Computed values

| crystal | symmetry | case | method | remark | result |
|---|---|---|---|---|---|
| Cu + F dissociation channel of the isolated CuF molecule | - | - | r²SCAN-D4//ωB97X-D3(BJ) | not checked against measurements | ΔE_diss(0 K) 4.19 eV |
| BaGaGe | P6_3/mmc | - | r²SCAN | - | a-axis length 4.321 Å; unit-cell parameter c 20.660 Å |
| scission of surface-bound CCHCHC into surface-bound CHCHC and a carbon adatom on Ru(10-11) | - | - | optB88-vdW//rev-vdW-DF2 | the same calculation in rev-vdW-DF2 missed its lab check | energy barrier for the surface reaction from the adsorbed initial state 1.41 eV |
| bimolecular gas-phase abstraction step SiH3 + Al(CH3)2Cl → SiH3Cl + Al(CH3)2 | - | - | r²SCAN-D4//ωB97X-D3(BJ) | - | ΔH of reaction at 298 K 63.0 kJ/mol |
| wurtzite GaN | P63mc | vacancy of Ga next to interstitial F, charge -1, spin 1/2, about C1 symmetry, nucleus: Ga with 4 N at 1.91 to 1.96 Å, 1.91 Å from the atom with the most spin | HSE06 | the isotropic part lacks core polarization | isotropic hf interaction constant a of ⁶⁹Ga -102 MHz; ⁶⁹Ga anisotropic hyperfine parameter b (A∥ = a + 2b) 1.10 MHz |
| gas-phase reaction YCp3 + NH3 → YCp2(NH2) + CpH | - | - | transition-state theory on ωB97M(2)//PBE0-D3(BJ) | not checked against measurements; the saddle lies below the separated products; the barrier from the reactants' complex may be much higher | log10(k′/s⁻¹), with k′ the pseudo-first-order rate constant at 100 Pa co-reactant and 200 °C -5.0; log10(k′/s⁻¹), with k′ the pseudo-first-order rate constant at 100 Pa co-reactant and 300 °C -3.6; log10(k′/s⁻¹), with k′ the pseudo-first-order rate constant at 100 Pa co-reactant and 400 °C -2.6 |
| clean α-Al2O3(0001) slab | - | surface Al atom (bonded to 3 O, and to Cl of the adsorbate; 0.5 Å above the adsorbate-free surface's top heavy atom; one of 2 alike) beside the adsorbed product of the step HfCl3* → HfCl2* + Cl* (earlier: HfCl4 dissociates at its bond to Cl), adsorbed at an areal density of 0.73/nm² | PBEsol ΔSCF on r²SCAN+rVV10 geometries | its lab check passed, but had no case like this; the product may have lower forms | aluminum 2p3/2 core-electron binding energy shift (ΔCEBE) from the same level in the substrate -0.60 eV |
| Pca21-phase Hf0.5Zr0.5O2 doped with 3.12% Al and 3.12% Ga (cation-site basis) and containing 1.56% compensating O vacancies (O-site basis) | - | fully relaxed, single Hf15Zr15AlGaO63 SQS | LDA | not checked against measurements | bulk modulus (Voigt–Reuss–Hill average) 214 GPa; Hill shear modulus, GH 91 GPa |